Calculated properties

According to GGA-PBEsol, Ag2BiGaS4 (I-4) (on the lattice of Ag2BiGaSe4) has a frequency of the lowest Γ-point optical mode (negative values denote imaginary frequencies) of 33.55 cm^-1, a ⟨ε∞⟩ of 8.030, a directionally averaged long-wavelength refractive index of 2.834 and a birefringence (ne − no) of 0.101.